First-principles data

With harmonic transition-state theory on r²SCAN+rVV10//rev-vdW-DF2, we obtain for the reaction AlH2(CH3)* → AlH(CH3)* + H* on Al/Cu-terminated η2-CuAl(001) (axes b < c < a) (remark: the same calculation in rev-vdW-DF2 missed its lab check on barriers) a log10 of the forward rate constant in s⁻¹ (200 °C) of 5.9, a log10 of the forward rate constant in s⁻¹ (300 °C) of 7.2, a log10 of the forward rate constant in s⁻¹ (400 °C) of 8.2, a log10 of the backward rate constant in s⁻¹ (300 °C, per site at unit coverages) of 9.5 and a log10 of the reaction probability per collision from the gas (300 °C) of 0.0.
Calculations on the Hf_Al-Hf_Al complex in theta-aluminum(III) oxide (charge +1, spin 1/2, on the Al site with 6 O at a mean 1.93 Å and the Al site with 6 O at a mean 1.93 Å, about Cs symmetry, nucleus: Hf with 6 O at 2.02 to 2.15 Å, part of the defect and with the most spin, mean of 2 alike) with PBEsol on HSE06 geometries yield a net spin on the atom (in its Voronoi cell) of 0.333 electrons.
With RPBE//r²SCAN+rVV10, we obtain for the etch step *HfBr + HBr(g) → *HfBr-Br + H (on 1 O), where Br is shared with Hf (HBr splitting its H-Br bond; once the site has reacted with 1 HBr) on unmodified (-111) face of monoclinic-phase HfO2 (lateral cell area of 1.31 nm²) (remark: not checked against measurements) an adsorption energy before reaction (negative if bound) of -0.18 eV.
With DFT-r2SCAN, we obtain for a pair of substitutional manganese (replacing iridium) and interstitial nitrogen atoms in Ir (iridium) (Fm-3m) (supercell of 108 sites, pair distance 3.22 Å, 2 shared host neighbours, N with 4 neighbouring Ir) a shortest N-Ir distance of 1.91 Å.
Calculations on Si diffusion along the Σ5 (210)[001] symmetric tilt grain boundary in fcc Al with DFT-r2SCAN (remark: this method missed its lab check) yield an activation energy including any defect formation (along [001]) of 0.62 eV, an activation energy including any defect formation (along [1-20]) of 1.01 eV, an activation energy in the easiest direction minus the bulk's of -0.73 eV and an activation energy in the easiest direction minus the bulk's, plus the segregation energy of -1.07 eV.
Calculations on the V_N–P complex in TaN (tantalum(III) nitride) (P-62m) with PBEsol on rescaled r²SCAN geometries (remark: not checked against measurements; the small cell strains the interstitial, raising its energy) yield a log10 of the vacancies per host atom needed to trap half of the P (100 °C) of -52.5, a log10 of the vacancies per host atom needed to trap half of the P (400 °C) of -28.9 and a log10 of the vacancies per host atom needed to trap half of the P (800 °C) of -18.0.
Calculations on a C atom (in CH3; bonded to 3 H, and to 3 Co of the surface) of reacted AlHMe2 (split into CH3Al (on Co), H (on Co) and CH3 (on Co)) on bare Co(0001) (coverage 1.19 per nm²) with PBEsol ΔSCF on r²SCAN+rVV10 geometries (remark: its lab check passed, but had no case like this; other products may be lower) yield a core-level C 1s binding energy (from the Fermi level, calibrated to one measured line) of 283.94 eV.
With DFT-HSE06, we obtain for a F_O center in hafnon (hafnium(IV) silicate) (N↑ − N↓ equivalent to 0 μB at q = +1 and 1 μB at q = 0) (remark: one charge is never the lowest (negative U); one vibration describes it poorly; from an extrapolated curve; such values missed their lab check) a Huang Rhys factor (charge 0, from the geometry of charge +1) of 56.